Simulation summary

1. Sr2CrNpO6 (space group P-1, triclinic): r2SCAN+U 3d-projected electron count per Cr site in the occupied bands 4.1, occupied Cr 3d band center relative to the valence band maximum -2.51 eV, 6d-projected electron count per Np site in the occupied bands 1.7, occupied Np 6d band center relative to the valence band maximum -4.24 eV, 5f-projected electron count per Np site in the occupied bands 3.7, occupied Np 5f band center relative to the valence band maximum -1.86 eV
2. CuCoPdO4 (space group Imma, orthorhombic): r2SCAN+U 2p-projected electron count per O site in the occupied bands 4.9, occupied O 2p band center relative to the valence band maximum -4.54 eV
3. Ca2Si9B36C (space group Cm, monoclinic): r²SCAN 3p-projected electron count per Si site in the occupied bands 2.6, barycentre of the filled part of the Si 3p band referenced to the Fermi energy -2.65 eV, 2p-projected electron count per B site in the occupied bands 2.4, 2p-projected electron count per C site in the occupied bands 3.4, barycentre of the filled part of the C 2p band referenced to the Fermi energy -3.48 eV
4. CaScCu4 (space group F-43m): r²SCAN 3d-projected electron count per Sc site in the occupied bands 1.9, barycentre of the filled part of the Sc 3d band referenced to the Fermi energy -1.80 eV, 3d-projected electron count per Cu site in the occupied bands 9.8, barycentre of the filled part of the Cu 3d band referenced to the Fermi energy -3.17 eV
5. LaSc7 (space group Fm-3m, cubic): r²SCAN 5d-projected electron count per La site in the occupied bands 3.2, barycentre of the filled part of the La 5d band referenced to the Fermi energy -1.11 eV, 4f-projected electron count per La site in the occupied bands 0.1, barycentre of the filled part of the La 4f band referenced to the Fermi energy -0.40 eV, 3d-projected electron count per Sc site in the occupied bands 1.8, barycentre of the filled part of the Sc 3d band referenced to the Fermi energy -0.80 eV
6. Ce6AmO12 (space group R-3, rhombohedral): r2SCAN+U 5d-projected electron count per Ce site in the occupied bands 1.3, barycentre of the filled part of the Ce 5d band referenced to the Fermi energy -4.44 eV, 4f-projected electron count per Ce site in the occupied bands 0.9, barycentre of the filled part of the Ce 4f band referenced to the Fermi energy -1.39 eV, 6d-projected electron count per Am site in the occupied bands 1.2, barycentre of the filled part of the Am 6d band referenced to the Fermi energy -4.45 eV
7. BiTiO3Cl (space group C2/m): r2SCAN+rVV10 2p-projected electron count per O site in the occupied bands 4.9, occupied O 2p band center relative to the valence band maximum -2.59 eV, 3p-projected electron count per Cl site in the occupied bands 5.5, occupied Cl 3p band center relative to the valence band maximum -1.75 eV
8. ordered CsGe0.5Si0.5Te2 (space group Fddd, orthorhombic): r2SCAN+rVV10 5p-projected electron count per Cs site in the occupied bands 6.0, occupied Cs 5p band center relative to the valence band maximum -9.27 eV, 4s-projected electron count per Ge site in the occupied bands 1.9, occupied Ge 4s band center relative to the valence band maximum -6.99 eV, 4p-projected electron count per Ge site in the occupied bands 2.1, 3p-projected electron count per Si site in the occupied bands 2.5
9. ordered Ba0.5Sr0.5GaGe (space group P63/mmc, hexagonal): r²SCAN 4s-projected electron count per Ge site in the occupied bands 1.4, barycentre of the filled part of the Ge 4s band referenced to the Fermi energy -8.85 eV, 4p-projected electron count per Ge site in the occupied bands 3.3, barycentre of the filled part of the Ge 4p band referenced to the Fermi energy -2.76 eV
10. ScPdIn (space group P-62m, hexagonal): r²SCAN 3d-projected electron count per Sc site in the occupied bands 1.7, barycentre of the filled part of the Sc 3d band referenced to the Fermi energy -1.90 eV, 4d-projected electron count per Pd site in the occupied bands 9.3, barycentre of the filled part of the Pd 4d band referenced to the Fermi energy -3.38 eV, 5s-projected electron count per In site in the occupied bands 1.2, barycentre of the filled part of the In 5s band referenced to the Fermi energy -5.90 eV
11. Cm2O2Se (space group P-3m1, trigonal): r²SCAN 4p-projected electron count per Se site in the occupied bands 4.6, occupied Se 4p band center relative to the valence band maximum -1.77 eV
12. MgNi4O8 (space group R-3m, rhombohedral): r2SCAN+U 3d-projected electron count per Ni site in the occupied bands 8.0, occupied Ni 3d band center relative to the valence band maximum -3.86 eV, 2p-projected electron count per O site in the occupied bands 4.9, occupied O 2p band center relative to the valence band maximum -3.61 eV
13. Ca2TiNi3As4 (space group P-4m2): r²SCAN 3d-projected electron count per Ti site in the occupied bands 3.0, barycentre of the filled part of the Ti 3d band referenced to the Fermi energy -2.12 eV, 3d-projected electron count per Ni site in the occupied bands 8.9, barycentre of the filled part of the Ni 3d band referenced to the Fermi energy -2.05 eV, 4s-projected electron count per As site in the occupied bands 1.7, barycentre of the filled part of the As 4s band referenced to the Fermi energy -11.79 eV
14. MgRhSn2 (space group Cmcm, orthorhombic): r²SCAN 4d-projected electron count per Rh site in the occupied bands 8.6, barycentre of the filled part of the Rh 4d band referenced to the Fermi energy -2.74 eV, 5s-projected electron count per Sn site in the occupied bands 1.4, barycentre of the filled part of the Sn 5s band referenced to the Fermi energy -7.81 eV, 5p-projected electron count per Sn site in the occupied bands 2.9, barycentre of the filled part of the Sn 5p band referenced to the Fermi energy -3.59 eV
15. RhGe (space group Pnma): r²SCAN 4d-projected electron count per Rh site in the occupied bands 8.4, barycentre of the filled part of the Rh 4d band referenced to the Fermi energy -2.71 eV, 4s-projected electron count per Ge site in the occupied bands 1.4, barycentre of the filled part of the Ge 4s band referenced to the Fermi energy -8.99 eV, 4p-projected electron count per Ge site in the occupied bands 2.6, barycentre of the filled part of the Ge 4p band referenced to the Fermi energy -3.74 eV
16. CaAgZn2Ga2 (space group P-3m1, trigonal): r²SCAN 4d-projected electron count per Ag site in the occupied bands 9.8, barycentre of the filled part of the Ag 4d band referenced to the Fermi energy -5.32 eV, 3d-projected electron count per Zn site in the occupied bands 10, barycentre of the filled part of the Zn 3d band referenced to the Fermi energy -7.74 eV, 4s-projected electron count per Ga site in the occupied bands 1.6, barycentre of the filled part of the Ga 4s band referenced to the Fermi energy -6.43 eV
17. ordered PdGe0.5Si0.5 (space group Pmn21, orthorhombic): r²SCAN 4d-projected electron count per Pd site in the occupied bands 9.2, barycentre of the filled part of the Pd 4d band referenced to the Fermi energy -4.33 eV, 4s-projected electron count per Ge site in the occupied bands 1.5, barycentre of the filled part of the Ge 4s band referenced to the Fermi energy -9.01 eV, 4p-projected electron count per Ge site in the occupied bands 2.7, barycentre of the filled part of the Ge 4p band referenced to the Fermi energy -4.07 eV
18. ZrTi2Ru3 (space group P4/mmm, tetragonal): r²SCAN 4d-projected electron count per Zr site in the occupied bands 3.0, barycentre of the filled part of the Zr 4d band referenced to the Fermi energy -3.02 eV, 3d-projected electron count per Ti site in the occupied bands 2.7, barycentre of the filled part of the Ti 3d band referenced to the Fermi energy -2.71 eV, 4d-projected electron count per Ru site in the occupied bands 7.4, barycentre of the filled part of the Ru 4d band referenced to the Fermi energy -2.94 eV
19. CaMnAl9 (space group P63/mmc): r²SCAN 3d-projected electron count per Mn site in the occupied bands 6.2, barycentre of the filled part of the Mn 3d band referenced to the Fermi energy -1.88 eV, 3p-projected electron count per Al site in the occupied bands 2.2, barycentre of the filled part of the Al 3p band referenced to the Fermi energy -3.68 eV
20. V12NiSi3 (space group Pmmm, orthorhombic): r²SCAN 3d-projected electron count per V site in the occupied bands 4.0, barycentre of the filled part of the V 3d band referenced to the Fermi energy -1.69 eV, 3d-projected electron count per Ni site in the occupied bands 8.7, barycentre of the filled part of the Ni 3d band referenced to the Fermi energy -2.83 eV, 3p-projected electron count per Si site in the occupied bands 3.2, barycentre of the filled part of the Si 3p band referenced to the Fermi energy -3.67 eV
21. La2NiIrB2N2 (space group P-4m2): r²SCAN 5d-projected electron count per Ir site in the occupied bands 7.8, barycentre of the filled part of the Ir 5d band referenced to the Fermi energy -3.79 eV, 2p-projected electron count per B site in the occupied bands 2.2, barycentre of the filled part of the B 2p band referenced to the Fermi energy -4.85 eV, 2p-projected electron count per N site in the occupied bands 3.9, barycentre of the filled part of the N 2p band referenced to the Fermi energy -4.08 eV
22. Ga7AlSb8 (space group F-43m): r2SCAN+rVV10 4s-projected electron count per Ga site in the occupied bands 1.1, occupied Ga 4s band center relative to the valence band maximum -7.00 eV, 4p-projected electron count per Ga site in the occupied bands 2.0, 3p-projected electron count per Al site in the occupied bands 1.9, 5s-projected electron count per Sb site in the occupied bands 1.4, occupied Sb 5s band center relative to the valence band maximum -9.67 eV
23. Ca2Cu3InGa4 (space group P-4m2, tetragonal): r²SCAN 3d-projected electron count per Cu site in the occupied bands 9.7, barycentre of the filled part of the Cu 3d band referenced to the Fermi energy -3.28 eV, 5s-projected electron count per In site in the occupied bands 1.0, barycentre of the filled part of the In 5s band referenced to the Fermi energy -6.35 eV, 5p-projected electron count per In site in the occupied bands 2.4, barycentre of the filled part of the In 5p band referenced to the Fermi energy -3.60 eV
24. Bi2MgPdO6 (space group P21/c, monoclinic): r²SCAN 2p-projected electron count per O site in the occupied bands 5.0, occupied O 2p band center relative to the valence band maximum -3.12 eV
25. Eu(NH3)2Cl2 (space group C2/m, monoclinic): r2SCAN+rVV10 5d-projected electron count per Eu site in the occupied bands 0.8, occupied Eu 5d band center relative to the valence band maximum -5.70 eV, 4f-projected electron count per Eu site in the occupied bands 7.0, occupied Eu 4f band center relative to the valence band maximum -0.10 eV, 2p-projected electron count per N site in the occupied bands 4.3, occupied N 2p band center relative to the valence band maximum -8.25 eV
26. ZrZn3 (space group P63/mmc, hexagonal): r²SCAN 4d-projected electron count per Zr site in the occupied bands 4.0, barycentre of the filled part of the Zr 4d band referenced to the Fermi energy -1.92 eV, 3d-projected electron count per Zn site in the occupied bands 9.9, barycentre of the filled part of the Zn 3d band referenced to the Fermi energy -7.50 eV
27. TiCuGa (space group P63/mmc, hexagonal): r²SCAN 4p-projected electron count per Ga site in the occupied bands 2.8, barycentre of the filled part of the Ga 4p band referenced to the Fermi energy -3.01 eV
28. Ba2ErCu3O6 (space group P4/mmm, tetragonal): r2SCAN+U 2p-projected electron count per O site in the occupied bands 5.2, occupied O 2p band center relative to the valence band maximum -2.71 eV
29. RuPtAg (space group P4/nmm, tetragonal): r²SCAN 4d-projected electron count per Ru site in the occupied bands 7.1, barycentre of the filled part of the Ru 4d band referenced to the Fermi energy -3.13 eV, 5d-projected electron count per Pt site in the occupied bands 9.0, barycentre of the filled part of the Pt 5d band referenced to the Fermi energy -3.34 eV, 4d-projected electron count per Ag site in the occupied bands 9.9, barycentre of the filled part of the Ag 4d band referenced to the Fermi energy -4.64 eV
30. Mg6Ga5N (space group R-3c, rhombohedral): r²SCAN 4s-projected electron count per Ga site in the occupied bands 1.4, barycentre of the filled part of the Ga 4s band referenced to the Fermi energy -6.39 eV, 4p-projected electron count per Ga site in the occupied bands 2.8, barycentre of the filled part of the Ga 4p band referenced to the Fermi energy -3.38 eV, 2p-projected electron count per N site in the occupied bands 5.0, barycentre of the filled part of the N 2p band referenced to the Fermi energy -3.96 eV
31. W2NiIr (space group Pmmm, orthorhombic): r²SCAN 5d-projected electron count per W site in the occupied bands 5.0, barycentre of the filled part of the W 5d band referenced to the Fermi energy -3.28 eV, 3d-projected electron count per Ni site in the occupied bands 8.8, barycentre of the filled part of the Ni 3d band referenced to the Fermi energy -2.27 eV, 5d-projected electron count per Ir site in the occupied bands 7.8, barycentre of the filled part of the Ir 5d band referenced to the Fermi energy -3.99 eV
32. BaPd2Si2 (space group Cmcm, orthorhombic): r²SCAN 5p-projected electron count per Ba site in the occupied bands 6.0, barycentre of the filled part of the Ba 5p band referenced to the Fermi energy -13.90 eV, 4d-projected electron count per Pd site in the occupied bands 9.3, barycentre of the filled part of the Pd 4d band referenced to the Fermi energy -3.96 eV, 3p-projected electron count per Si site in the occupied bands 3.1, barycentre of the filled part of the Si 3p band referenced to the Fermi energy -3.08 eV